First-principles data

When F10 Pb4 Sn1 [R-3m] is calculated with r2SCAN, the electron effective mass m_n* (density of states) is 2.3 m_0, the electron effective density of states (Nc) at 300 K is 8.7e+19 cm^-3, the CB1–CB2 separation is 0.16 eV, the hole effective mass m_p* is 3.6 m_0, the effective hole mass for density of states calculations is 5.4 m_0 and the effective DOS N_v (T = 300 K) is 3.1e+20 cm^-3. We ran r2SCAN on F6 Li2 Re1 [P42/mnm] and found that its electron effective mass m_n* (density of states) is 26 m_0, its electron effective density of states (Nc) at 300 K is 3.2e+21 cm^-3, its energy difference from the first conduction band to the next with the same spin is 0.00 eV, its hole effective mass m_p* is 10 m_0, its effective hole mass for density of states calculations is 9.3 m_0 and its effective DOS N_v (T = 300 K) is 7.1e+20 cm^-3. We ran r2SCAN+rVV10 on Cl8 Hg2 K2 Pt1 [C2/m] and found that its electron effective mass m_n* (density of states) is 0.90 m_0, its electron effective density of states (Nc) at 300 K is 2.1e+19 cm^-3, its CB1–CB2 separation is 0.59 eV, its hole effective mass m_p* is 12 m_0, its effective hole mass for density of states calculations is 15 m_0 and its effective DOS N_v (T = 300 K) is 1.5e+21 cm^-3. When Cs1 Np3 O12 Rb2 [R-3m] is calculated with r2SCAN, the electron effective mass m_n* (density of states) is 17 m_0, the electron effective density of states (Nc) at 300 K is 1.8e+21 cm^-3, the CB1–CB2 separation is 0.01 eV, the hole effective mass m_p* is 5.1 m_0, the effective hole mass for density of states calculations is 4.7 m_0 and the effective DOS N_v (T = 300 K) is 2.6e+20 cm^-3. When SrBi2ZrO6 [R3] is calculated with r2SCAN, the electron effective mass m_n* (density of states) is 2.9 m_0, the electron effective density of states (Nc) at 300 K is 1.2e+20 cm^-3, the CB1–CB2 separation is 0.40 eV, the hole effective mass m_p* is 7.8 m_0, the effective hole mass for density of states calculations is 16 m_0 and the effective DOS N_v (T = 300 K) is 1.7e+21 cm^-3. We ran r2SCAN on Al5 C3 N1 [P63mc] and found that its electron effective mass m_n* (density of states) is 0.89 m_0, its electron effective density of states (Nc) at 300 K is 2.1e+19 cm^-3, its CB1–CB2 separation is 0.00 eV, its hole effective mass m_p* is 2.1 m_0, its effective hole mass for density of states calculations is 5.0 m_0 and its effective DOS N_v (T = 300 K) is 2.8e+20 cm^-3. When Ce1 Cl6 Fe1 [C2/m] is calculated with r2SCAN+U+rVV10, the electron effective mass m_n* (density of states) is 32 m_0, the electron effective density of states (Nc) at 300 K is 4.5e+21 cm^-3, the energy difference from the first conduction band to the next with the same spin is 0.11 eV, the effective hole mass for density of states calculations is 24 m_0, the effective DOS N_v (T = 300 K) is 2.9e+21 cm^-3 and the VB1–VB2 splitting in the spin channel of the VBM is 0.39 eV. We ran r2SCAN+rVV10 on As3 Mg2 P1 Sn2 [C2] and found that its electron effective mass m_n* (density of states) is 0.11 m_0, its electron effective density of states (Nc) at 300 K is 9.7e+17 cm^-3, its CB1–CB2 separation is 0.50 eV, its hole effective mass m_p* is 0.49 m_0, its effective hole mass for density of states calculations is 0.68 m_0 and its effective DOS N_v (T = 300 K) is 1.4e+19 cm^-3.